Computed values

* Cu3Co3Ni4 (P4mm): DFT (LDA) magnetization M 0.65 μ_B/atom
* Be2LuN2Cl (P-6m2): DFT-PBE (remark: without LO-TO splitting) highest optical phonon frequency at Γ 807 cm-1